fluorinated (1̄11) surface of monoclinic HfO₂ with 18.3 F atoms per nm², surface O atom (bonded to 3 Hf; 3.2 Å below the adsorbate-free surface's top heavy atom; one of 2 alike) beside intact adsorbed SiMe3(NMe2), areal coverage of 0.76 per square nanometer
functional: r2SCAN+rVV10
remark: the surface is metastable, as it has a lower form; a bond of the surface opens
smallest bonded O–Hf distance: 2.01 Å
longest O-Hf bond distance: 2.07 Å